Computed values

* Co3PtNi2, slab cut parallel to the (001) plane, thickness ≈ 10 Å, Ru substituted for the outermost Co: rev-vdW-DF2 electron work function 5.16 eV
* monoclinic FeSbSe (010) surface (P21/c, #14), film thickness 6.0 Å: DFT-HSE06 valence band maximum below the vacuum level 4.94 eV
* monoclinic PtInF6 (C2/m, #12), two-dimensional structure, 2L: rVV10 (remark: doubtful: the average over energy may be far from the value at the Fermi level itself, and can even change the other way) near-Fermi-level density of states (DOS, window half-width ≈ 0.2 eV) 0.602 states/eV per atom
* trigonal LuPdAl (P31m, #157), silver substituting for palladium (6-fold site), sublattice concentration 1/9: DFT-r2SCAN cell length a 7.172 Å, length of lattice vector c 3.845 Å, average distance from the impurity site to the 6 nearest atoms 2.655 Å, ΔV_atom/V_atom 0.684 %
* tetragonal Ta2Co (I4/mcm, #140), arsenic substituting for cobalt, sublattice concentration 1/8: DFT-PBEsol energy of substitution -0.75 eV
* trigonal RhCoNiAl3 (11-20) surface (P3m1, #156), film thickness 4.1 Å: DFT-PBEsol near-Fermi-level density of states (DOS, window half-width ≈ 0.2 eV) 0.709 states/eV per atom, maximum spin magnetic moment on a single atom 0.000 Bohr magnetons
* tetragonal RbSrCl2Br (100) surface (P4/mbm, #127), film thickness 7.6 Å: DFT-HSE06 valence band maximum below the vacuum level 7.57 eV
* triclinic Ba2Ru7O18 (P-1, #2), germanium substituting for oxygen (site 3 of 9), sublattice concentration 1/18: DFT-HSE06 (remark: doubtful: the average over energy may be far from the value at the Fermi level itself, and can even change the other way) near-Fermi-level density of states (DOS, window half-width ≈ 0.4 eV) 0.272 states/eV per atom
* rhombohedral zirconium disulfide (R-3m, #166), two-dimensional structure, 3L: DFT (LDA) hole eff. mass (directional harmonic avg.) 0.242 m0
* orthorhombic TiTaW4 (100) surface (Cmmm, #65), film thickness 6.7 Å: DFT-PBEsol electron work function 4.79 eV
* tetragonal NiAgCu2 (I4/mmm, #139): EAM (force field) bulk elastic modulus 113 GPa
* monoclinic CaBiS2Br (010) surface (C2/m, #12), film thickness 4.0 Å: DFT-HSE06 surface energy 0.27 J/m²